## gaseous Mg(SiMe3)2⁺, doublet, cation of: bis(trimethylsilyl)magnesium
ωB97X-D3(BJ) results
Hirshfeld charge on Mg: 0.49 e
Hirshfeld charge on each trimethylsilyl ligand: 0.26 e
integrated spin density on the Mg atom (Hirshfeld partitioning): 0.12
Hirshfeld spin population on each trimethylsilyl ligand: 0.44

## RhAl [Pm-3m], Br interstitial migration, at 1 bar Br2, assuming a dilute solution and no compound formation
RPBE + harmonic transition-state theory on rescaled r2SCAN geometries and vibrations results
remark: not checked against measurements; the small cell strains the interstitial, raising its energy; the small cell strains the saddle, raising its energy
common logarithm of the permeability coefficient in atoms per metre per second at 100 °C: -110.7
common logarithm of the permeability coefficient in atoms per metre per second at 400 °C: -53.6
common logarithm of the permeability coefficient in atoms per metre per second at 800 °C: -27.1

## breaking of the Si-O bond in a cluster model of SiGe, SiH2(GeH3)-OH, on reaction with HF in the aqueous phase, plus 3 explicit H2O, etchant conc. 1 M, proceeding associatively
DLPNO-CCSD(T)/CBS//B3LYP-D4 plus ωB97M-V/SMD solvation results
remark: this method missed its lab check; the change with temperature is unreliable
log10 of the per-bond transition state theory rate in s⁻¹ at 80 °C in 1 M etchant: 0.9

## ZrSiO4 [I41/amd], N on O's site next to N on O's site, charge +1, spin 1/2, about C1 symmetry, nucleus: Zr with 6 O at 2.06 to 2.42 Å and 2 N at 2.16 to 2.25 Å, 2.16 Å from the atom with the most spin
DD-PBE0 on HSE06 geometries results
remark: a lower, rearranged state exists
quadrupolar coupling constant of ⁹¹Zr: -33.9 MHz
atomic spin population (Voronoi partitioning): 0.007 electrons

## atomic H adsorbed on Ru(10-15) precovered with 0.6 cymene per nm², 1.69 nm² cell, cymene: p-cymene
r2SCAN+rVV10//rev-vdW-DF2 results
remark: the same calculation in rev-vdW-DF2 missed its lab check on clean surfaces; the search may have missed a lower arrangement of the layer
formation energy E_f with respect to gaseous H2: -0.84 eV

## HfO2 (amorphous, surface OH: 6.7 nm⁻²), band of the O-H stretch of hydrogen-bonded OH bonded to Hf (one mode per cell) at the reacting site before the step O-H* + MoO2Cl2 → O-MoO2Cl* + HCl, cell area 1.2 nm²
r2SCAN+rVV10 results
remark: one small patch, and a learned potential made the glass
avg. bond length (stretching bonds): 0.970 Å
Cartesian force constant of the bonded pair projected onto the bond axis: 45.8 eV/Å²
length of the H···O hydrogen bond: 2.19 Å

## W [Im-3m], Zr randomly substituted for W, c = 3.0/100 per lattice site
PBEsol results
d_min(Zr–Zr): 2.77 Å
closest Zr···W contact: 2.73 Å
d_min(W–W): 2.64 Å

## RuSi [Pm-3m], added Mn atom, kick-out configuration on an Si site
r2SCAN results
magnetic moment on the Mn atom: 3.78 Bohr magnetons
V_rel: 26.0 Å³
minimum Mn-Ru distance: 2.62 Å
minimum Mn-Si distance: 2.65 Å

## amorphous In-Ga-Zn oxide (In:Ga:Zn = 2:1:3), In atom (neighbours O at 2.15, 2.17, 2.23, 2.24 and 2.26 Å; H at 1.74 Å; nearest metal Zn at 3.00 Å; 1.74 Å from the defect) at an O vacancy holding one H (charge -1; as H on metal; the missing O was bonded to 1 In, 1 Ga and 1 Zn; nearest metals Zn at 1.7 Å, Ga at 1.7 Å, In at 2.3 Å, In at 2.8 Å and Zn at 3.2 Å)
r2SCAN results
remark: not checked against measurements; a learned potential made the glass; it may ionize in a larger cell; metals trap two of the electrons, and in HSE06 such forms are almost never as stable as charge +1; without the cell's charged background, about 0.2 eV higher per unit of positive charge; with the core hole its sign may differ
In 1s binding energy shift without final-state effects, relative to the In average in the defect-free film: -0.68 eV
initial-state contribution to the In 1s binding energy shift, referenced to the same atom with no defect present: -0.71 eV

## regular Al–O bond near the a-Al2O3/SnO(001) interface, 0.4 Å into the amorphous Al2O3 from interface 1, total charge 0, reaction: Al-O + H2 → Al-H + H-O
r2SCAN+rVV10 results
remark: one path at one site in one model; an end point may not be fully relaxed; may include a change elsewhere in the stack; the products have a lower arrangement; not checked against measurements
final-state energy on the reaction path, measured from the unreacted neutral site and isolated H2: 0.92 eV

## a-La2Hf2O7, reaction La-O + NH3 → La-NH2 + H-O of one molecule with one La-O bond, at a representative 2.55 Å La–O bond, with the attacked La coordinated by 8 O, and the leaving O by 1 Hf and 3 La at 101°, 111° and 115° to that bond
r2SCAN+rVV10 results
remark: barely checked against measurements; a learned potential made the glass; other bonds change too; probably about 0.2 eV too low, to judge by coupled cluster on molecules; the search is unsure in glasses with a metal; the attacked bond doesn't fully break; a higher saddle may lie on the way
barrier height from the molecule's lowest-energy configuration adjacent to the bond: 0.15 eV

## a shorted capacitor of wurtzite Al0.67Sc0.33N (0001) between Ru(0001) electrodes, 8 cation planes thick, ordered alloy with zigzag chains of the rarer cation, hcp Ru strained to fit the film, abrupt single-domain model, with 1/3 N added for each outermost cation at its top interface, polarized away from the top interface
r2SCAN+rVV10 results
remark: the same calculation in HSE06 missed its lab check
n-type SBH (polarization away from the interface): 2.00 eV
electron barrier height for polarization directed toward the interface: 1.70 eV
hole Schottky barrier height with polarization pointing away from the interface: 1.24 eV
hole SBH at the interface on the head side of the polarization vector: 1.54 eV